Computed values

At the r2SCAN level, a substitutional Pt impurity at the Zn site (Pt$_{Zn}$) in wurtzite OZn (neutral, 2 unpaired electrons, Pt relaxed off the site) shows a displacement of Pt from the lattice site of 0.53 Å.